compound, symmetry, theory, result
Y₅Zn₂Bi, I4/mcm, r2SCAN meta-GGA, Y 4d electron count per atom (filled states) 2.2; band center ε_4d − EF of occupied Y states -1.51 eV; Zn 3d electron count per atom (filled states) 9.9; band center ε_3d − EF of occupied Zn states -7.14 eV; Bi 6s electron count per atom (filled states) 1.6; band center ε_6s − EF of occupied Bi states -11.43 eV
La3NiFeS7, P63, r2SCAN meta-GGA, La 5d electron count per atom (filled states) 1.7; La 4f electron count per atom (filled states) 0.2; La 4f-band center vs. VBM (occupied states) -1.60 eV; Ni 3d electron count per atom (filled states) 8.5; Ni 3d-band center vs. VBM (occupied states) -2.24 eV; Fe 3d electron count per atom (filled states) 6.2
Sr₂RhAuIn₄, Amm2, r2SCAN meta-GGA, Rh 4d electron count per atom (filled states) 8.6; band center ε_4d − EF of occupied Rh states -1.98 eV; Au 5d electron count per atom (filled states) 9.6; band center ε_5d − EF of occupied Au states -5.09 eV; In 5s electron count per atom (filled states) 1.3; band center ε_5s − EF of occupied In states -5.56 eV
Sr₂MgMoN₄, Pmmn, r2SCAN meta-GGA, Mo 4d electron count per atom (filled states) 3.9; Mo 4d-band center vs. VBM (occupied states) -3.50 eV; N 2p electron count per atom (filled states) 4.4; N 2p-band center vs. VBM (occupied states) -1.96 eV
YZr2Ir2In3, Amm2, r2SCAN meta-GGA, Y 4d electron count per atom (filled states) 2.2; band center ε_4d − EF of occupied Y states -2.52 eV; Zr 4d electron count per atom (filled states) 3.0; band center ε_4d − EF of occupied Zr states -2.56 eV; Ir 5d electron count per atom (filled states) 8.0; band center ε_5d − EF of occupied Ir states -2.84 eV
RbTl₂Zn₂F₇, I4/mmm, r2SCAN meta-GGA, Zn 3d electron count per atom (filled states) 10; Zn 3d-band center vs. VBM (occupied states) -3.55 eV; F 2p electron count per atom (filled states) 5.7; F 2p-band center vs. VBM (occupied states) -2.75 eV
Gd5Y11O24, P1, r2SCAN meta-GGA, O 2p electron count per atom (filled states) 4.9; O 2p-band center vs. VBM (occupied states) -1.50 eV
Fr2EuAgBr6, Fm-3m, r2SCAN+rVV10, Ag 4d electron count per atom (filled states) 9.8; band center ε_4d − EF of occupied Ag states -2.53 eV; Eu 5d electron count per atom (filled states) 1.7; Eu 4f electron count per atom (filled states) 6.5; band center ε_4f − EF of occupied Eu states -0.87 eV; Br 4p electron count per atom (filled states) 5.5